Computed values

tetragonal Ga7P2As5 (space group I-4m2), neutral P vacancy (V_P), 28-atom cell, from the pure elements
functional: r²SCAN+D3(BJ)-ATM
remark: doubtful: it includes the strain energy of another functional's geometry
formation energy: 3.49 eV

L12 MnNi3 (space group Pm-3m), V substituting for Mn, 1 in 8
functional: r²SCAN+rVV10
remark: doubtful
density of states within about 0.4 eV of the Fermi level: 0.607 states/eV per atom
spin polarisation near the Fermi level: -21.70 %
net spin moment of the cell: 38.86 μB
largest spin moment on one atom: 3.673 μB

α-SrSiO3 (space group C2/c), Ni substituting for Si (site 2 of 2), 1 in 6
functional: HSE06 hybrid DFT
lattice constant a: 12.53 Å
lattice constant b: 7.241 Å
lattice constant c: 10.85 Å
mean distance from the doped site to its 4 nearest neighbours: 1.784 Å
change in volume per atom: 1.536 %

tetragonal CuInSn2 (space group P4/mmm), (110) face, 9.1 Å film
functional: r2SCAN meta-GGA
work function: 4.06 eV

wurtzite cadmium selenide (space group P6_3mc), substitutional Pd on the Cd site (Pd_Cd), 1 in 18
functional: DD-RSH-CAM
remark: doubtful
calculated widest gap near the Fermi level: 1.399 eV
calculated gap between filled and empty levels: 1.399 eV
experiment: undoped CdSe (α, P63mc): band gap = 1.74 eV (298 K)

FeSeS (space group P213)
functional: DFT (PBEsol)
bulk modulus: 162 GPa

tetragonal CrFe5Al4 (space group P4/mmm)
functional: PET-OMat-S (machine-learned potential)
elastic constant C44: 133.4 GPa
Poisson's ratio (Hill average): 0.272
longitudinal speed of sound in a polycrystal: 6.991 km/s
transverse speed of sound in a polycrystal: 3.913 km/s
elastic Debye temperature: 572.7 K

trigonal Mg2Al2Se3Te2 (space group P-3m1), two-dimensional (2D) nanosheet, 1 layer
functional: GAM
electron affinity: 2.86 eV

orthorhombic tricopper silicide (Cu3Si) (space group Pmmn), neutral antisite Cu on the Si sublattice (Cu_Si), 32-atom cell
functional: r2SCAN meta-GGA
mean outward shift of the defect site's first shell of neighbours: 0.015 Å
largest shift of a host atom: 0.048 Å

LaZrPd2Sb2, (11-20)-oriented film, about 9 Å thick (on the ordered crystal's own axes), with Ce for the outermost La
functional: DFT (PBEsol)
work function: 3.78 eV

monoclinic GaSbSeTe2 (space group Cm)
functional: rev-vdW-DF2
mean distance to the nearest neighbour: 2.679 Å
mean distance from Ga to its 6 nearest neighbours: 3.172 Å

Pd2Ag7 (space group P-31m), In substituting for Ag (next to 10 Ag and 2 Pd), 1 in 21
functional: SG4
remark: doubtful
density of states within about 0.4 eV of the Fermi level: 0.394 states/eV per atom

tetragonal ScCu2O4 (space group I4_1/a), neutral He interstitial (He_i), 28-atom cell
functional: PBEsol+DMFT
largest lasting moment of a d shell in the paramagnet: 0.574 μB
largest instantaneous moment of a d shell: 0.886 μB

cubic HfCo4Ag (space group F-43m), neutral N interstitial (N_i), 24-atom cell
functional: r²SCAN+rVV10
density of states within about 0.4 eV of the Fermi level: 0.811 states/eV per atom
spin polarisation near the Fermi level: -52.58 %
net spin moment of the cell: 21.35 μB
largest spin moment on one atom: 1.797 μB

monoclinic In3PAs2 (space group P2_1), neutral As vacancy (V_As) (site 1 of 2), 24-atom cell
functional: HSE06 hybrid DFT
calculated gap between filled and empty levels: 0.000 eV

spinel ZnGa2O4 (space group Fd-3m), Se substituting for Ga, 1 in 8
functional: r²SCAN+D3(BJ)
net spin moment of the cell: 1 μB
largest spin moment on one atom: 0.352 μB

tetragonal FeRh2S4 (space group I4_1/amd), neutral Rh vacancy (V_Rh), 28-atom cell, from the pure elements
functional: HSE06 hybrid DFT
remark: doubtful: it includes the strain energy of another functional's geometry
formation energy: 1.66 eV

monoclinic Y3GeTe2 (space group C2/m), (010) face, 19.0 Å film
functional: r2SCAN meta-GGA
mean distance to the nearest neighbour: 2.934 Å
distance between the film's outermost nuclei: 17.34 Å
shortest distance between two atoms: 2.863 Å

Sr2Zn4Ga3Ge (space group C222), neutral Zn-on-Ga antisite (5-fold site), 30-atom cell
functional: mBEEF
density of states within about 0.4 eV of the Fermi level: 0.365 states/eV per atom

tetragonal U2Co2Sn (space group P4/mbm), (100) face, 3.6 Å film
functional: r2SCAN meta-GGA
remark: doubtful
calculated band gap: 0.00 eV

orthorhombic BaGeAsP (space group I2_12_12_1)
functional: r2SCAN meta-GGA
hole mass (harmonic mean over directions): 0.338 m_e
shear modulus (Hill average): 22.69 GPa
Young's modulus (Hill average): 58.69 GPa
energy of mixing from BaGeP2 and BaGeAs2 in the I-42d structure: 5.911 meV/atom
Poisson's ratio (Hill average): 0.293
longitudinal speed of sound in a polycrystal: 4.013 km/s

double perovskite LiLa2ReO6, (010) face, 8.5 Å film
functional: HSE06 hybrid DFT
ionization potential: 5.27 eV

orthorhombic V3B4 (space group Immm), (010) face, 6.0 Å film
functional: r2SCAN meta-GGA
mean distance to the nearest neighbour: 1.922 Å
distance between the film's outermost nuclei: 4.632 Å
shortest distance between two atoms: 1.704 Å

cubic HfAgCuIn (space group F-43m), (110) face, 13.8 Å film
functional: optB88-vdW
remark: doubtful: the cells may differ in a second way, such as a distortion that only some of them made, so their differences needn't come from the stated change
density of states within about 0.2 eV of the Fermi level: 0.438 states/eV per atom